1. Sb3AlNAs3 (Cm), (001) biaxial strain, ε = -1.5%: DFT (r2SCAN) (remark: doubtful: it relaxed to a cell whose proportions differ from the given one's by over 8%) minimum optical phonon frequency ω_min at the Γ point (imaginary modes negative) 28.92 cm^-1
2. Li2KPS4 (I-42m), with the lattice vectors of KLi2AsS4: DFT-PBEsol minimum optical phonon frequency ω_min at the Γ point (imaginary modes negative) 81.86 cm^-1, mean high-frequency relative permittivity 4.154, mean long-wavelength refractive index 2.038, Δn (ne − no) 0.004
3. B2 NiAl (Pm-3m), +4.5% shear strain between [110] and [001]: DFT-PBEsol minimum optical phonon frequency ω_min at the Γ point (imaginary modes negative) 273.3 cm^-1
4. TaBiBa4O8 (Cmmm): r2SCAN+D3(BJ) minimum optical phonon frequency ω_min at the Γ point (imaginary modes negative) -95.03 cm^-1, mean high-frequency relative permittivity 4.554, mean long-wavelength refractive index 2.134
5. ZrAl2CaO6 (R3): DFT (r2SCAN) minimum optical phonon frequency ω_min at the Γ point (imaginary modes negative) 175.0 cm^-1, mean high-frequency relative permittivity 3.855, mean long-wavelength refractive index 1.963, Δn (ne − no) -0.065
6. Zn2TaMg (Fm-3m): BEEF-vdW minimum optical phonon frequency ω_min at the Γ point (imaginary modes negative) 143.2 cm^-1
7. V2MoRu (Fm-3m): DFT (r2SCAN) minimum optical phonon frequency ω_min at the Γ point (imaginary modes negative) 197.6 cm^-1, electron-phonon coupling strength λ 0.262, electron MFP at 300 K 14.59 nm
8. Pb4MgTeSe4 (I4/m): DFT (r2SCAN) minimum optical phonon frequency ω_min at the Γ point (imaginary modes negative) 23.46 cm^-1